Computed values

scandium titanium oxide (Sc2TiO5) (No. 63) was studied in PBEsol, where its hole mass (harmonic mean over directions) equals 1.379 m_e, its shear modulus (Hill average) equals 66.33 GPa, its Young's modulus (Hill average) equals 176.4 GPa, its Poisson's ratio (Hill average) equals 0.330 and its longitudinal speed of sound in a polycrystal equals 8.445 km/s. magnesium beryllium tin arsenide (MgBeSn2As4) (No. 82) was studied in rSCAN, where its hole mass (harmonic mean over directions) equals 0.172 m_e. CrBr2Cl (No. 1) was studied in GAM (remark: doubtful), where its hole mass (harmonic mean over directions) equals 2.680 m_e. Within vdW-DF-cx, MgAlSiN3 (No. 4) is found to have a hole mass (harmonic mean over directions) of 1.429 m_e. Li2Bi2O2SSe (No. 99) was studied in r2SCAN, where its hole mass (harmonic mean over directions) equals 0.784 m_e. Within AM05, lead mercury tin selenide (Pb2HgSnSe4) (No. 166) (remark: doubtful: the gap is so narrow that the bands may be inverted) is found to have a hole mass (harmonic mean over directions) of 0.290 m_e. Within r2SCAN+D3(BJ), ScZnAsO (R-3m) is found to have a hole mass (harmonic mean over directions) of 0.289 m_e. Within r2SCAN+D3(BJ)-ATM, Sr4SeS5 (Cm) is found to have a hole mass (harmonic mean over directions) of 0.570 m_e. Cs2RbBi3Te2SSe3 (No. 1) was studied in TASK (remark: doubtful), where its hole mass (harmonic mean over directions) equals 0.950 m_e. Within r2SCAN, Rb4AuBr3 (Cmmm) (remark: doubtful) is found to have a hole mass (harmonic mean over directions) of 3.542 m_e. strontium ruthenium hydride (Sr2RuH6) (No. 225) was studied in optB88-vdW (remark: doubtful), where its hole mass (harmonic mean over directions) equals 6.589 m_e. gallium aluminum arsenide (Ga2AlAs3) (No. 36) was studied in r2SCAN, where its hole mass (harmonic mean over directions) equals 0.207 m_e and its highest zone-centre vibration of the computed cell equals 371.6 cm⁻¹. MgSiAs2 (magnesium silicon arsenide) (No. 33) was studied in r2SCAN, where its hole mass (harmonic mean over directions) equals 0.340 m_e. Within PBEsol, CsN3 (cesium azide) (No. 123) is found to have a hole mass (harmonic mean over directions) of 2.067 m_e, a shear modulus (Hill average) of 5.27 GPa, a Young's modulus (Hill average) of 14.42 GPa, an elastic constant C11 of 29.01 GPa and an elastic constant C12 of 8.00 GPa. Sc2PbSnO6 (R3) was studied in optB88-vdW, where its hole mass (harmonic mean over directions) equals 3.055 m_e. B5N3P2 (No. 44) was studied in r2SCAN, where its hole mass (harmonic mean over directions) equals 0.356 m_e and its median energy of the optical transitions equals 8.112 eV. Hg4S3Te (No. 31) was studied in HSE06 (remark: doubtful: the gap is so narrow that the bands may be inverted), where its hole mass (harmonic mean over directions) equals 0.086 m_e. Within rVV10, PSe2S3F (No. 1) is found to have a hole mass (harmonic mean over directions) of 0.628 m_e, a shear modulus (Hill average) of 5.83 GPa, a Young's modulus (Hill average) of 15.58 GPa and a Poisson's ratio (Hill average) of 0.336. HfPbGe2O8 (No. 12) was studied in PBEsol, where its hole mass (harmonic mean over directions) equals 1.653 m_e, its shear modulus (Hill average) equals 93.94 GPa, its Young's modulus (Hill average) equals 243.9 GPa, its Poisson's ratio (Hill average) equals 0.298 and its longitudinal speed of sound in a polycrystal equals 6.372 km/s. Within r2SCAN+D3(BJ), lithium mercury bromide (LiHgBr3) (No. 12) is found to have a hole mass (harmonic mean over directions) of 1.150 m_e. K2HgSiS3Se (No. 8) was studied in WC (remark: doubtful), where its hole mass (harmonic mean over directions) equals 1.291 m_e. Li2MgBr3Cl (No. 38) was studied in HSE06 (remark: doubtful), where its hole mass (harmonic mean over directions) equals 0.979 m_e. magnesium indium aluminum oxide (MgInAlO4) (No. 160) was studied in AM05, where its hole mass (harmonic mean over directions) equals 2.538 m_e. H2BiSbS4 (No. 8) was studied in vdW-DF3-opt1 (remark: doubtful), where its hole mass (harmonic mean over directions) equals 0.503 m_e.